DFT results

According to r2SCAN, KTl$_3$I$_4$ (Cmmm) (remark: doubtful) has an effective mass of electrons of 0.33 m_e.
According to PBEsol, Fe$_4$Co$_3$Mn (Pmmm) (remark: doubtful) has a bulk modulus of 201 GPa.
According to PBEsol, NbIr$_2$Co (Ama2) (on the lattice of WIr2Co) has a θ$_D$^el of 465.1 K.
At the r2SCAN level, BaLa$_5$S$_8$ (I$\bar{4}$) shows a calculated density of 5.202 g/cc, an average nearest-neighbor distance of 2.939 Å, an a of 8.878 Å, a c-axis lattice parameter of 8.816 Å and a mean bond length between the Ba site and its 8 nearest neighbours of 3.154 Å.
According to LDA, CaGeCl$_4$ (C2/m) (on the lattice of CaSnCl4) has a hole effective mass (harmonic mean over directions) of 1.290 m_e.
According to HSE06, GaVO4 (Cmcm) (-1.5% uniaxial strain along [100]) has a computed direct gap E$_g$,dir of 4.973 eV, an elastic strain energy of 1.823 meV atom⁻¹ and an axial stress under uniaxial loading (tensile positive) of -3.266 GPa.
At the PBEsol level, Ir7Ni2 (P-31m) shows an a of 4.636 Å, a c-axis lattice parameter of 6.470 Å, a calculated density of 20.17 g/cc and an average nearest-neighbor distance of 2.626 Å.
At the PET-MAD-S 1.6 (machine-learned potential) level, Au3AlSbP (P21/m) (remark: without LO-TO splitting) shows a highest phonon wavenumber at q = 0 (without LO–TO splitting) of 284 cm⁻¹.